Calculated properties

With DFT (r2SCAN), we obtain for a Ga atom (bonded to 4 O at 1.82 to 1.87 Å) (the lower in coupling of 2 such) in amorphous Ga-Zn-O with Ga:Zn = 5:1 (undefected host, quenched structure no. 8) (remark: such values missed their lab check; a learned potential made the glass) a nuclear quadrupole coupling constant C_Q of ⁷¹Ga of -12.7 MHz and a η_Q of 0.36.
With hybrid DFT (HSE06), we obtain for Si on Hf's site next to interstitial Cu in monoclinic HfO2 [P21/c] (charge +2, spin 1/2, about C1 symmetry, nucleus: O with 1 Si at 1.80 Å, 1 Cu at 1.96 Å and 2 Hf at 2.26 to 2.31 Å, 1.96 Å from the atom with the most spin) a p-orbital spin population in the atom's PAW sphere of 0.070 electrons.
Calculations on hydrolysis of the Ta–O bond in the Ta2O5 cluster model TaO(OH)2-OTaO(OH)2 by H2O in aqueous solution (hydrolyzed in pure water, 4 more waters included explicitly) with ωB97M-V/SMD//B3LYP-D4 (remark: this method missed its lab check; the metal has fewer neighbors than in many solids, so may react far more easily than its film; the metal may hold too few waters; ωB97M-V's barriers on metals are below measured ones; forms with a further bridge, which can be much lower, were left out) yield a gas-phase electronic contribution to ΔG‡ at 25 °C of 102.7 kJ mol⁻¹, a continuum solvation contribution to the Gibbs energy of activation at 25 °C of -40.4 kJ mol⁻¹, a zero-point component ΔE_ZPE of the Gibbs activation energy at 25 °C of 1.8 kJ mol⁻¹, a thermal enthalpy term in the activation free energy at 25 °C of -3.0 kJ mol⁻¹ and a contribution of the entropy of activation to ΔG‡ at 25 °C (−TΔS‡) of 4.7 kJ mol⁻¹.
Calculations on GaAs (F-43m) with Ca on 3.12% of the Ga sites (6.9×10²⁰ cm⁻³) (periodic array of neutral dopants, at the undoped r2SCAN lattice, no spin-orbit coupling) with DFT (r2SCAN) (remark: not checked against measurements) yield a L-valley energy relative to the conduction band minimum in the undoped host of 0.409 eV and a shift of the L-point conduction band valley relative to E_C after doping of 0.014 eV.
With PBEsol on r2SCAN geometries, we obtain for Cd diffusing by the vacancy mechanism in HfC [Fm-3m, No. 225] (replacing hafnium, with a hafnium-site vacancy as its partner) (remark: the same calculation in r2SCAN missed its lab check; a lower resting form isn't counted; a lower path may be missing) an E_a for diffusion at constant c_v of 1.44 eV.
Calculations on a surface O atom (bonded to H and Si, and to Hf of the adsorbate; level with the adsorbate-free surface's top heavy atom) beside the adsorbed product of the step O-Hf(OEt)3* → O-HfH(OEt)2* + MeCH=O (earlier: Hf(OEt)4 monomer binds at O-H and loses OEt as EtOH) on silanol-terminated SiO2 (α-cristobalite, (101) face) with 4.9 single ≡Si–OH sites per nm² (surface coverage 0.61 nm⁻²) with r2SCAN on r2SCAN+rVV10 geometries (remark: the product may have lower forms) yield a Bader effective charge of oxygen in the ground state of -1.48 e and a final-state Bader charge of O, including the core-hole charge of -0.90 e.
With r2SCAN+rVV10, we obtain for a gain peak (mostly the antisymmetric deformation of CH3 bonded to N; the higher in wavenumber of 2 such) in the infrared difference spectrum (after less before, reacting groups only, field normal to the surface, 20 cm-1 line width) of the step SiMe3(NMe2) → SiMe3* + NMe2* on bare (-111) surface of monoclinic ZrO2 (computational cell 1.3 nm² in area) (remark: not checked against measurements; the product may have lower forms) an IR intensity gain per cell, expressed as a single line of equal peak height of 4.2 km/mol.
With ωB97M-V//ωB97X-D3(BJ), we obtain for the gas-phase dissociation ScCl2(OSiMe3) → ScCl2 + OSiMe3 (remark: not checked against measurements; unsure, as CCSD(T) disagrees) a D_0 of 5.75 eV.
Calculations on B adsorbed on free-standing single-layer 2H-MoSe2 with r2SCAN+rVV10 (remark: the same atoms are lower as another defect; such values missed their lab check) yield a (2+/+) defect level above the top of the valence band of -0.58 eV, a (2+/+) defect level below the bottom of the conduction band of 2.15 eV, a charge-state transition energy E(+2/+1) on the absolute vacuum scale of -6.16 eV, a (+/0) defect level above the top of the valence band of 0.76 eV, a (+/0) defect level below the bottom of the conduction band of 0.81 eV and a charge-state transition energy E(+1/0) on the absolute vacuum scale of -4.82 eV.
With PBE0-D3(BJ)//ωB97X-D3(BJ), we obtain for the formation of RhHClF(CO) from RhCl(CO) and HF by gas-phase oxidative addition (remark: the same calculation in ωB97M-V missed its lab check on activation energies) an enthalpy of activation at 298 K (triplet pathway, from separated reactants) of 144.7 kJ mol⁻¹.
Calculations on bond cleavage in CO2* forming CO* + O* on Si-terminated tetragonal WSi2(112) after preadsorption of 12.9 O atoms nm⁻² (slab area 1.24 × 10⁻¹⁴ cm² per cell) with optB88-vdW//rev-vdW-DF2 (remark: not checked against measurements; the surface itself rearranges; the layer rearranges into a higher form than its reference, and a lower one may exist; may include a further rebuilding of the surface) yield a reaction energy relative to isolated adsorbed species, without coadsorbate interactions of -0.58 eV.
With r2SCAN with half a core hole, we obtain for an O atom (neighbours Ga at 1.81 Å (which has 4 O), Zn at 1.90 Å (4 O), Zn at 1.97 Å (4 O); 2.46 Å from the defect) at an O vacancy (charge 0; the missing O was bonded to 2 Ga and 2 Zn; nearest metals Ga at 1.5 Å, Zn at 1.6 Å, Zn at 2.3 Å, Ga at 2.7 Å and Ga at 3.5 Å) in amorphous In-Ga-Zn oxide (In:Ga:Zn = 1:3:6) (remark: such values missed their lab check; a learned potential made the glass) an O K-edge XAS onset shift vs. the same atom in the defect-free structure of -0.54 eV and an O K-edge XAS centroid shift vs. the same atom in the defect-free structure of -0.22 eV.
Calculations on the solution equilibrium [Ga(H2O)6]^3+ + C9H6NO^- <=> [Ga(C9H6NO)(H2O)4]^2+ + 2 H2O with water as the solvent (ligand, in any protonation state: 8-hydroxyquinolinate) with r2SCAN-D4/SMD//B3LYP-D4 with no outer waters (remark: the same calculation in ωB97M-V/SMD missed its lab check; the method's mean absolute error on like measurements is 10.1 log units) yield a log10 of the complex formation constant at 25 °C of 26.8.
With DFT (r2SCAN), we obtain for an O atom (bonded to 3 In; to 4 In without the defect; 3.59 Å from the defect) at interstitial H (charge -1; as a hydroxyl; nearest metals In at 2.6 Å, In at 2.7 Å, In at 2.7 Å, In at 3.0 Å and In at 3.1 Å) in amorphous In-Zn-O with In:Zn = 5:1 (remark: such values missed their lab check; a learned potential made the glass; it may ionize in a larger cell; metals trap two of the electrons, and in HSE06 such forms are almost never as stable as charge +1; includes a lasting rearrangement of the glass) a ¹⁷O NMR quadrupolar coupling parameter C_Q of 5.25 MHz and a η_Q of 0.27.
Calculations on the aqueous conversion of [VO(C4H4O6)(H2O)3] (distorted octahedral, doublet, ligand bound by 1 alcohol O and 1 carboxyl O, protonated at alcohol O and carboxyl O) to [VO(C4H4O6)(H2O)2] (square pyramidal, doublet, ligand bound by 1 alcohol O and 1 carboxyl O, protonated at alcohol O and carboxyl O) (balanced by liquid water; ligand, in any protonation state: L-tartrate) with LC-ωPBE-D3(BJ)/SMD//B3LYP-D4 with no outer waters (remark: not checked against measurements) yield a change in standard Gibbs free energy at 25 °C of -7.2 kJ mol⁻¹.
Calculations on the gas-phase formation of Ti(OH)4 and HI from Ti(OH)3I and H2O by protonolysis with ωB97X-D3(BJ) yield a ΔS‡(298 K, 1 bar) relative to separated reactants on the singlet surface of -151.4 J/(mol K) and a ΔZPVE from the separated reactants to the singlet TS of -6.4 kJ mol⁻¹.
With a mean-field microkinetic model on rev-vdW-DF2 (worse than guessing on published processes), we obtain for thermal ALD of ZrSi2 on Si-terminated ZrSi2(021) (axes c < a < b) from Zr(N(CH3)2)4, then SiCl4, then H2 (doses: 10 Pa for 2 s then 100 Pa for 10 s then 100 Pa for 10 s, with 5 s purges) (remark: this model missed its lab check; growth from the precursor alone may be false; the model has no sink for the precursor's carbon, so any that stays limits growth; self-limited growth, off the film's composition, with solid ZrN favoured; the precursor alone deposits more if its residues can form a compound; not yet steady; growth that counts as self-limited may still rise with the dose) a net Si loading per cycle at T = 300 °C of 0.00 atoms/nm² and a net Zr loading per cycle at T = 300 °C of 1.6 atoms/nm².
Calculations on a Cl atom (bonded to Si; accepting 2 H bonds from O; one of 2 alike) of intact adsorbed SiCl4 on AlN(0001), with OH on three in four of the top Al atoms and H2O on the rest (coverage 1.00 per nm²) with HSE06 ΔSCF on r2SCAN+rVV10 geometries (remark: its lab check passed, but had no case like this; the slab has an unscreened polarization field; the surface is metastable, as it has a lower form; partly dissociated, with a bond stretched by over 18%; the slab's own field lowers the top's lines by roughly 0.55 eV against the substrate's; a bond of the surface opens) yield a BE(Cl 2p3/2) relative to E_vac of the surface prior to adsorption (single-line experimental calibration) of 203.28 eV.
Calculations on F on O's site in wurtzite BeO [P63mc] (net spin 1 μB at charge 0 and 0 μB at charge -1) with hybrid DFT (HSE06) (remark: one charge is never the lowest (negative U); such energies were too low in their lab check) yield a vertical excitation energy from the defect level to the CBM, initial charge state -1 of 4.67 eV and a photon energy of vertical emission on hole capture at charge -1, if radiative of 4.89 eV.
Calculations on an In atom (with a share of the trapped electrons; neighbours O at 2.11, 2.11 and 2.19 Å; nearest metal Ga at 2.62 Å; 1.33 Å from the defect) at an O vacancy with one H 2.7 Å away (charge -1; as H on metal; the missing O was bonded to 1 In, 1 Ga and 1 Zn; the metals nearest to the vacant site are In at 1.3 Å, Ga at 1.6 Å, Zn at 2.7 Å, In at 3.1 Å and Ga at 3.4 Å) in amorphous InGaZnO4 (cooled at 270 K/ps) with LAK on r2SCAN geometries (remark: such values missed their lab check, which had only other elements; a learned potential made the glass; metals trap two of the electrons, and in HSE06 such forms are almost never as stable as charge +1) yield a ¹¹⁵In C_Q of -295 MHz and a η_Q of 0.58.
Calculations on a surface Zn atom (bonded to O and 2 F, and to N of the adsorbate; 0.1 Å below the adsorbate-free surface's top heavy atom) beside intact adsorbed SiMe3(NMe2) on fluorinated wurtzite ZnO(10-10), with 11.9 F per nm² (coverage 0.75 per nm²) with r2SCAN ΔSCF on r2SCAN+rVV10 geometries (remark: its lab check passed, but had no case like this; the surface is metastable, as it has a lower form; its calibration, in a metal, may not carry over; a bond of the surface opens) yield a BE(Zn 2p3/2) relative to E_vac of the surface prior to adsorption (single-line experimental calibration) of 1028.51 eV.
With DD-PBE0 on HSE06 geometries, we obtain for La on Hf's site next to Mg on Hf's site in HfZrO4 [Pc] (polar orthorhombic phase, Hf and Zr in alternate (001) planes, charge 0, spin 1/2, about C1 symmetry, nucleus: Zr with 7 O at 2.05 to 2.27 Å, 2.09 Å from the atom with the most spin) (remark: a lower, rearranged state exists) a ⁹¹Zr quadrupole coupling constant C_Q of 25.0 MHz and a ∫(ρ↑ − ρ↓) dV over the atom's Voronoi cell of -0.014 electrons.
With ωB97X-V, we obtain for the product complex of the gas-phase ligand exchange WOF4 + Al(CH3)2Cl → WOClF3 + Al(CH3)2F (singlet) an interatomic distance R(W-F) for the bond cleaved during the reaction of 2.19 Å, a W–F Mayer BO (bond cleaved in the reaction) of 0.33, an interatomic distance R(Al-Cl) for the bond cleaved during the reaction of 4.81 Å, an Al–Cl Mayer BO (bond cleaved in the reaction) of 0.00, a r(W–Cl) for the bond made in the reaction of 2.24 Å and a W–Cl Mayer BO (bond made in the reaction) of 1.19.
With r2SCAN-D4//ωB97X-D3(BJ), we obtain for the gas-phase protolysis SnCl4 + (CH3)2NNH2 → Sn(CH3N(CH3)NH)Cl3 + HCl (remark: the same calculation in ωB97M-V missed its lab check on activation energies; the saddle lies below the separated products) an enthalpy barrier at 298 K with respect to the free reactants on the singlet potential energy surface of 35.2 kJ mol⁻¹.